MoSi2 (I4/mmm), K on Si's site
functional: optB86b-vdW on r2SCAN geometries
remark: not checked against measurements; may not be converged with the cell's size
heat of solution of potassium (references: bulk K and bulk Si): 6.06 eV

additional tungsten atom in the amorphous HfO₂ matrix, q = +6, EF = Eg/2 above the VBM, average of the lowest-energy sites of all cells
functional: r2SCAN+rVV10 on r2SCAN geometries
remark: not checked against measurements; a learned potential made the glass
formation energy in the W-rich limit (bulk W reference): 1.51 eV
solution energy (atomic W reference): -6.84 eV